{"formula": "LaYO2", "sg": "R-3m", "case": "at 1.5 GPa", "xc": "r2SCAN meta-GGA", "minimum optical phonon frequency ω_min at the Γ point (imaginary modes negative) [cm⁻¹]": 96.25}
{"formula": "CdZn2SeTe2", "sg": "P2", "case": "+1.2% uniaxial strain along [010]", "xc": "Stillinger-Weber (force field)", "remark": "doubtful: it relaxed to a cell whose proportions differ from the given one's by over 8%", "minimum optical phonon frequency ω_min at the Γ point (imaginary modes negative) [cm⁻¹]": -26.73}
{"formula": "SrRuO3", "sg": "I4/mcm", "case": "under uniaxial strain of +2% in the [001] direction, other dimensions fixed", "xc": "mBEEF", "DOS within ~0.2 eV of EF [states/eV per atom]": 0.250, "spin polarization near the Fermi level [%]": -95.50, "largest local magnetic moment (spin contribution) [μB]": 1.409, "energy difference ΔE with respect to the unstrained lattice [meV/atom]": 3.962, "longitudinal stress in uniaxial tension (+) or compression (−) [GPa]": 5.646, "measured": "unstrained SrRuO3 (perovskite, Pnma): ordered moment = 1.4 μB (for Ru, neutron diffraction)"}
{"formula": "PbGeTe4", "sg": "I422", "case": "+1% biaxial strain in the (001) plane", "xc": "MACE-MPA-0 (machine-learned potential)", "remark": "without LO-TO splitting", "highest optical phonon frequency at Γ [cm⁻¹]": 144}